DFT results

Task: estimate the SCAN result for the V$_{\mathrm{Cu}}$[0] defect (site 1 of 3) in AuCuSn$_2$ intermetallic (#146) (supercell of 24 atoms).
Answer: density of electronic states g(E) within roughly 0.4 eV on either side of the Fermi level 0.357 states/eV per atom

Q: What does PBEsol give for Mg$_{14}$ZnAl intermetallic (#38)?
A: The density of electronic states g(E) within roughly 0.4 eV on either side of the Fermi level is 0.398 states/eV per atom.

Q: What does r²SCAN give for the V$_{\mathrm{Co}}$[0] defect in niobium cobalt phosphide Nb$_4$CoP (#124) (supercell of 24 atoms)?
A: The density of electronic states g(E) within roughly 0.4 eV on either side of the Fermi level is 0.883 states/eV per atom.

Task: estimate the MACE-MPA-0 (machine-learned potential) result for nickel disilicide (NiSi$_2$) (#225).
Answer: formation energy per atom -0.35 eV per atom
In experiments on it, the formation enthalpy is -94.2 kJ/mol (298 K).

Task: estimate the HSE06@PBE result for the (001) facet of aluminium nitride (AlN) (#225) (18.2-Å-thick slab).
Answer: E$_{vac}$ − E$_{VBM}$ 5.54 eV
In experiments on AlN (P63mc), the ionisation energy is 9.5 eV (air-exposed epitaxial film, unchanged after sputter and anneal, synchrotron ARUPS).

Q: What does r²SCAN give for Ga$_3$Al$_2$AsSb$_4$ (#44)?
A: The volume is 27.8 Å3/atom.

Task: estimate the PW91 result for the tantalum tungsten oxide TaWO$_4$ (#65) (remark: doubtful: it includes the strain energy of another functional's geometry).
Answer: formation energy per atom -2.28 eV per atom

Task: estimate the optB88-vdW result for a neutral Ge-on-Pb antisite (next to 2 Ge and 2 Pb) in GePb2 (I-4m2) (30-atom cell, Pb-rich) (remark: doubtful: it includes the strain energy of another functional's geometry).
Answer: E$_{form}$ -1.01 eV

Task: estimate the LDA result for Br substituting for Te in ZrTe2 (P-3m1) (under -0.75% of biaxial strain in the (0001) plane, 5.56% Br) (remark: doubtful: the k-mesh, or the interpolation on it, may be too coarse).
Answer: density of electronic states g(E) within roughly 0.4 eV on either side of the Fermi level 0.370 states/eV per atom

Task: estimate the LDA result for a neutral S-on-Se antisite in a sheet of Ga2SeS (32-atom cell).
Answer: electron affinity 4.16 eV

Q: What does SevenNet-l3i5 (machine-learned potential) give for the (010) facet of Zr$_4$CN (#65) (7.7-Å-thick slab)?
A: The surface energy γ is 1.07 J/m².

Q: What does LDA give for the (110) facet of LiMg$_2$Pt intermetallic (#225) (11.3-Å-thick slab) (remark: doubtful: it includes the strain energy of another functional's geometry)?
A: The surface energy γ is 1.14 J/m².

Task: estimate the PBE+D3(BJ) result for the Sb$_{\mathrm{Mo}}$ defect (site 2 of 2) in niobium tungsten molybdenum sulfide NbWMo$_2$S$_8$ (#156) (on 1 of 6 sublattice sites).
Answer: a-axis length 3.232 Å, c-axis lattice parameter 23.94 Å, avg. dopant–NN distance (6 neighbors) 2.586 Å and volume change per atom 2.547 %

Task: estimate the LDA (VWN) result for Hf$_3$Ge$_4$Si$_2$ (#21).
Answer: density of electronic states g(E) within roughly 0.4 eV on either side of the Fermi level 0.372 states/eV per atom

Task: estimate the PBEsol result for Si$_3$Ge$_2$Sn (#156) (remark: doubtful).
Answer: shear modulus (VRH average) 42.85 GPa, Hill-averaged Young's modulus 107.3 GPa, elastic tensor component C$_{11}$ 129.9 GPa, elastic tensor component C$_{12}$ 50.28 GPa, elastic tensor component C$_{13}$ 33.78 GPa and elastic tensor component C$_{33}$ 153.8 GPa

Task: estimate the PBE result for TaNbAsP (#44).
Answer: density of electronic states g(E) within roughly 0.2 eV on either side of the Fermi level 0.161 states/eV per atom and average electron speed at the Fermi level 3.524 10⁵ m/s